r2SCAN+U predicts that CoO<sub>8</sub>P<sub>2</sub>Sr<sub>2</sub> in P2<sub>1</sub>/c, No. 14 has a G-modulus of 31.9 GPa, an elastic modulus of 83.9 GPa, a Poisson coefficient of 0.31, a crystallographic density D<sub>x</sub> of 4.00 g/cm3, an incompressibility K of 72.6 GPa and an A<sub>U</sub> of 0.56.

DFT-r2SCAN gives MoTi<sub>2</sub> in C2/m, No. 12 a G-modulus of 57.5 GPa, an elastic modulus of 153 GPa, a Poisson coefficient of 0.33, a crystallographic density D<sub>x</sub> of 6.50 g/cm3, an incompressibility K of 150 GPa and an A<sub>U</sub> of 0.47.

DFT-r2SCAN predicts that CuGaPt<sub>2</sub>Sr in I-4m2, No. 119 has a G-modulus of 26.7 GPa, an elastic modulus of 74.0 GPa, a Poisson coefficient of 0.38, a crystallographic density D<sub>x</sub> of 10.5 g/cm3, an incompressibility K of 105 GPa and an A<sub>U</sub> of 0.32.

DFT-r2SCAN predicts that CeFe2Ge2 in I4/mmm has a G-modulus of 54.5 GPa, an elastic modulus of 139 GPa, a Poisson coefficient of 0.28, a crystallographic density D<sub>x</sub> of 7.49 g/cm3, an incompressibility K of 104 GPa and an A<sub>U</sub> of 0.25.

DFT-r2SCAN gives BaLa<sub>5</sub>Zn<sub>4</sub> in P4/mmm, No. 123 a G-modulus of 15.4 GPa, an elastic modulus of 39.3 GPa, a Poisson coefficient of 0.28, a crystallographic density D<sub>x</sub> of 5.87 g/cm3, an incompressibility K of 28.9 GPa and an A<sub>U</sub> of 0.46.

DFT-r2SCAN gives CoIr<sub>2</sub>La<sub>6</sub>Rh in R3, No. 146 a G-modulus of 17.6 GPa, an elastic modulus of 47.4 GPa, a Poisson coefficient of 0.35, a crystallographic density D<sub>x</sub> of 7.89 g/cm3, an incompressibility K of 52.9 GPa and an A<sub>U</sub> of 0.08.

DFT-r2SCAN predicts that AsCu<sub>2</sub>Hf<sub>4</sub>P in Pm, No. 6 has a G-modulus of 94.8 GPa, an elastic modulus of 237 GPa, a Poisson coefficient of 0.25, a crystallographic density D<sub>x</sub> of 11.6 g/cm3, an incompressibility K of 159 GPa and an A<sub>U</sub> of 0.35.

DFT-r2SCAN gives In<sub>2</sub>NTi<sub>6</sub> in P-3m1, No. 164 a G-modulus of 65.3 GPa, an elastic modulus of 166 GPa, a Poisson coefficient of 0.27, a crystallographic density D<sub>x</sub> of 6.00 g/cm3, an incompressibility K of 119 GPa and an A<sub>U</sub> of 0.32.